## karrooite (MgTi2O5) [Cmcm]
HSE results
computed direct gap Eg^dir: 4.53 eV
measured: band gap = 3.6 eV (298 K)

## CuAlSnS4 [Imma]
HSE results
computed direct gap Eg^dir: 1.53 eV

## Ag₂O₇W₂ [P1̄]
r²SCAN results
computed direct gap Eg^dir: 1.88 eV

## Na2SiO3 [Cmc21]
HSEsol results
computed direct gap Eg^dir: 6.04 eV
theoretical density: 2.69 g/cm3
energy above the convex hull of competing phases: -47 meV atom⁻¹
measured: density = 2.614 g/cm³